First-principles data

Q: What does DFT (r2SCAN) give for monoclinic AgAlSe2O8 in C2/m?
A: The a-axis lattice constant is 8.099 angstrom, the lattice parameter b is 5.314 angstrom and the c lattice constant is 7.239 angstrom.

Q: What does DFT (PBEsol) give for rhombohedral CsYIn2Br6 in R3?
A: The a-axis lattice constant is 8.059 angstrom and the c lattice constant is 21.01 angstrom.

Q: What does DFT (PBEsol) give for trigonal Y3Pt2Au3 in P31m?
A: The a-axis lattice constant is 7.240 angstrom and the c lattice constant is 3.654 angstrom.

Task: estimate the DFT (PBEsol) result for a (100)-oriented slab of SrTeO4 (strontium tellurate) (about 8 Å thick).
Answer: a-axis lattice constant 5.040 angstrom, lattice parameter b 13.12 angstrom, avg. NN distance r_NN 1.981 angstrom and thickness between the outermost atoms 7.803 angstrom

Q: What does r2SCAN+D3(BJ) give for selenium incorporated on the tellurium sublattice (site 1 of 4) in trigonal Zr2TaNbTe8 in P-3m1 (1 in 24)?
A: The a-axis lattice constant is 3.825 angstrom, the c lattice constant is 27.01 angstrom, the ⟨d_NN⟩ (dopant site, 3-fold coordination) is 2.608 angstrom and the ΔV_atom/V_atom is -0.658 %.

Q: What does DFT (r2SCAN) give for tetragonal Zr3Al2 in P42/mnm?
A: The a-axis lattice constant is 7.659 angstrom and the c lattice constant is 6.981 angstrom.
In the lab, it shows a = 7.645, c = 7.012 Å (tetragonal).

Task: estimate the r2SCAN+D3(BJ) result for bismuth incorporated on the tellurium sublattice in monoclinic VPt2Se4Te2 in C2/m (1 in 6).
Answer: a-axis lattice constant 6.539 angstrom, lattice parameter b 11.24 angstrom, c lattice constant 5.532 angstrom, ⟨d_NN⟩ (dopant site, 3-fold coordination) 2.810 angstrom and ΔV_atom/V_atom -0.118 %

Q: What does DFT (r2SCAN) give for cadmium incorporated on the lithium sublattice in monoclinic Li2Cu2TeO6 in C2/m (1 in 8)?
A: The a-axis lattice constant is 5.761 angstrom, the lattice parameter b is 8.641 angstrom, the c lattice constant is 5.437 angstrom, the ⟨d_NN⟩ (dopant site, 4-fold coordination) is 2.231 angstrom and the ΔV_atom/V_atom is 3.706 %.